DFT results

FrLi(NH2)2 (P6222) by HSE06 -> theoretical E$_{g}$ (direct) 3.19 eV, theoretical E$_{gap}$ with SO coupling 3.16 eV, theoretical spin-orbit-corrected direct band-gap energy 3.16 eV